| compound | symmetry | case | theory | result |
|---|---|---|---|---|
| Ba2 Br2 O2 Zn1 | C2/m, No. 12 | on the lattice of Sr2ZnO2Br2 | DFT (r2SCAN) | lowest optical phonon at the zone centre (negative if imaginary) 76.51 cm⁻¹; mean electronic relative permittivity 3.822; long-wavelength refractive index (mean over directions) 1.955 |
| Cd3 S2 Se4 Zn3 | P3m1, No. 156 | -0.8% uniaxial strain along [1-100] | PET-OMat-S (machine-learned potential) | lowest optical phonon at the zone centre (negative if imaginary) 25.90 cm⁻¹ |
| Nb1 O8 Zr3 | P-43m, No. 215 | - | DFT (r2SCAN) | lowest optical phonon at the zone centre (negative if imaginary) -137.7 cm⁻¹ |
| AgCuIn2S4 | I-4 | at 4 GPa | DFT (PBEsol) | lowest optical phonon at the zone centre (negative if imaginary) 39.54 cm⁻¹ |
| LaInTe2 | R3m | -1% uniaxial strain along [11-20] | DFT (r2SCAN) | lowest optical phonon at the zone centre (negative if imaginary) 42.04 cm⁻¹; mean electronic relative permittivity 9.536; long-wavelength refractive index (mean over directions) 3.088 |
| La2 O6 Sr1 Zr1 | R3, No. 146 | - | SevenNet-l3i5 (machine-learned potential) | lowest optical phonon at the zone centre (negative if imaginary) 103.5 cm⁻¹ |
| tetraphosphorus triselenide | Pnma, No. 62 | on the lattice of As4Se3 | PET-OMat-S+D3(BJ) (machine-learned potential) | lowest optical phonon at the zone centre (negative if imaginary) 16.63 cm⁻¹ |
| Lu1 Se8 V2 Y1 | I-4, No. 82 | -0.75% biaxial strain in the (001) plane | DFT (r2SCAN) | lowest optical phonon at the zone centre (negative if imaginary) 43.18 cm⁻¹ |